First-principles data

Formula & Symmetry & System & Method & Remark & Result & lab value \\
\hline
RbTaS2 & P6_3/mmc, hexagonal & - & hybrid DFT (HSE06) & - & theoretical energy band gap 1.13 eV & - \\
LiWN2 & P6_3/mmc, hexagonal & - & r²SCAN, from the optical spectrum & - & free-carrier plasma energy 4.27 eV & - \\
Nb2IrAl3 & P6_3/mmc, hexagonal & - & DFT (PBEsol) & - & formation energy -0.61 eV per atom & - \\
NaBa7Fe2Ti3Nb3O24 & R3m & - & r²SCAN+U & - & volume 13.1 Å³ per atom & - \\
Be3CoSe4 & P-43m, cubic & - & DFT (r2SCAN) & - & net magnetization 0.00 μB per atom & - \\
CoPt8 & I4/mmm, tetragonal & - & DFT (r2SCAN) & - & net magnetization 0.48 μB per atom & - \\
potassium cuprate(III) (KCuO2) & Pmmm, orthorhombic & temperature: 300 & Boltzmann equation in the hybrid HSE06 & - & orientationally averaged κph at room temperature from the BTE with HSE06 force constants 10.95 W m-1 K-1; κL along the lowest-κ direction at room temperature (HSE06, BTE) 2.44 W m-1 K-1; κL,max/κL,min at room temperature (HSE06, BTE) 11.39; mean frequency-normalised phonon linewidth at room temperature from HSE06 Boltzmann transport 4.01 %; ratio of coherences' conductivity κC to total lattice thermal conductivity at room temperature (Boltzmann equation, HSE06) 2.55 % & - \\
TiWO4 & Cmmm, orthorhombic & (100) slab & r²SCAN+rVV10 & - & surface formation energy 1.85 J/m2 & - \\
CoNi3H8 & Pm-3m, cubic & - & DFT (r2SCAN) & - & formation energy 0.07 eV per atom & - \\
ordered K0.5Na0.5In0.25Al0.75BiSb3 & Pm, monoclinic & temperature: 600, bands: hse06, carriers: electrons, doping: 19 & r²SCAN's bands fitted to HSE06's (with spin-orbit coupling) & - & bandgap of the input band structure (HSE06 with SOC) 0.47 eV & - \\
PdBr2 & R-3 & - & DFT (r2SCAN) & - & formation energy -0.42 eV per atom & PdBr2 (P21/c): formation enthalpy -104.2 kJ/mol (298 K) \\
SmRhIn & P-62m & - & DFT (r2SCAN) & - & formation energy -0.82 eV per atom & - \\
PbHfO3 & I4/m & - & DFT (r2SCAN) & - & mass per unit volume 8.46 g/cc; cohesive energy 6.23 eV per atom & - \\
Ba3HfTa2S9 & P6_3/mmc, hexagonal & (10-10) slab & DFT (r2SCAN) & - & surface formation energy 0.52 J/m2 & - \\
LiCaN4 & P4/mmm, tetragonal & - & G₀W₀@r²SCAN & - & Fermi-level band narrowing in r2SCAN-based single-shot GW 4 %; G0W0 occupied bandwidth (r2SCAN starting point) 2.46 eV; quasiparticle residue ZF at the Fermi surface in G₀W₀ starting from r2SCAN 0.58 & - \\
ScTi2W3C6 & R3m, rhombohedral & - & DFT (r2SCAN) & - & mass per unit volume 10.13 g/cc; energy relative to competing phases 24 meV/atom; cohesive energy 7.46 eV per atom; density of states at the Fermi energy 0.22 per eV per atom & - \\
LaBN2 & P2_1, monoclinic & (110) slab & DFT (r2SCAN) & - & surface formation energy 1.05 J/m2 & - \\
Ra3Sn & Pnma, orthorhombic & - & DFT (r2SCAN) & - & mass per unit volume 5.98 g/cc; energy relative to competing phases 74 meV/atom; cohesive energy 2.31 eV per atom; density of states at the Fermi energy 0.38 per eV per atom & - \\
DyCu2In & Fm-3m, cubic & - & DFT (r2SCAN) & 4f moments left out & net magnetization 0.00 μB per atom & - \\
ThMoTcGe2 & I-4m2, tetragonal & - & DFT (PBEsol) & - & net magnetization 0.00 μB per atom & - \\
Zr2MoN2 & P4/nmm, tetragonal & spin-orbit: if heavy & DFT (r2SCAN) & - & r2SCAN square-wire resistivity ρ (w = 8 nm, T = 300 K, any SOC correction included) 24.7 micro-ohm cm & - \\
ordered Ge0.75Si0.25S2 & I-4, tetragonal & (301) slab & r²SCAN+rVV10 & may be polar & surface formation energy 0.63 J/m2 & - \\
LiVCl6 & R-3, rhombohedral & - & DD-RSH-CAM & - & theoretical energy band gap 2.29 eV & - \\
yttrium nickelate (YNiO3) & P2_1/c, monoclinic & double counting: following, bands: r2scan, kelvin: 600, wavelength: 633 & r²SCAN+DMFT at 600 K with no U on the anions, paramagnetic, at long wavelengths & - & long-wavelength refractive index from DMFT 3.85 & - \\
TlCuCd2Sb2S6 & I-42m, tetragonal & temperature: 300 & hybrid DFT (HSE06) & - & κL along c at room temperature (HSE06, phonon BTE) 0.47 W m-1 K-1 & - \\
PbBi2Si3O9(TeO3) & P2_13, cubic & temperature: 300 & DFT (r2SCAN) & - & maximum over directions of the r2SCAN lattice thermal conductivity (LTC) at room temperature 1.80 W m-1 K-1; direction-averaged phonon thermal conductivity of the isotopically pure crystal at room temperature from the Boltzmann transport equation with r2SCAN 1.81 W m-1 K-1; four-phonon contribution to the total scattering rate of heat-carrying phonons at room temperature (BTE, r2SCAN) 10.9 %; Λ50 at room temperature (phonon BTE, r2SCAN) 67.9 nm; BTE-calculated LTC along the a axis at room temperature using r2SCAN 1.80 W m-1 K-1; lattice thermal conductivity along the b axis at room temperature (BTE, r2SCAN) 1.80 W m-1 K-1 & - \\
RuAsP & Pmn21 & temperature: 300 & Boltzmann equation in r²SCAN & - & isotropic average of the lattice thermal conductivity at room temperature at the r2SCAN level 32.5 W m-1 K-1; worst-direction phonon thermal conductivity kph at room temperature (Boltzmann transport, r2SCAN) 30.84 W m-1 K-1; κL anisotropy (max/min) at room temperature from the r²SCAN phonon BTE 1.09; mean relative phonon linewidth at room temperature (BTE, r2SCAN) 0.40 %; proportion of κL due to wave-like phonon tunnelling at room temperature (Boltzmann equation, r2SCAN) 0.00 % & - \\
FeAlF5 & C2/m & - & r²SCAN+U & - & modulus of elasticity in shear 45 GPa; tensile modulus 113 GPa & - \\
KBC5 & Amm2, orthorhombic & - & hybrid DFT (HSE06) & - & mass per unit volume 2.05 g/cc & - \\
PtGeO4 & P2/m, monoclinic & - & DFT (r2SCAN) & - & formation energy -1.18 eV per atom & - \\
ErHg3 & P6_3/mmc, hexagonal & - & DFT (r2SCAN) & 4f moments left out & net magnetization 0.00 μB per atom & - \\
FeRu3Si4 & R3, rhombohedral & - & DFT (r2SCAN) & the magnetic order is undecided & net magnetization 0.01 μB per atom & - \\